Calculated properties

Within GGA-PBE, Cs2RbLaF6 [P2_1/c] is found to have a volume of 25 Å³/atom.

Bi2FeCrO6 [Pc] was studied in r2SCAN+U, where its volume equals 12 Å³/atom.

NaRhS2 [R-3m] was studied in GGA-PBE, where its volume equals 18 Å³/atom.

Within r²SCAN, LuYRh4B4 [F222] is found to have a volume of 14 Å³/atom.

TiPO3F3 [P-1] was studied in r2SCAN+rVV10, where its volume equals 13 Å³/atom.

NdRh6TlB2 [Fm-3m] was studied in r²SCAN, where its volume equals 15 Å³/atom.

Li3Mg2ZnN3 [Imm2] was studied in r²SCAN, where its volume equals 10 Å³/atom.

Rb2Se2 [P-62m] was studied in HSEsol, where its volume equals 37 Å³/atom.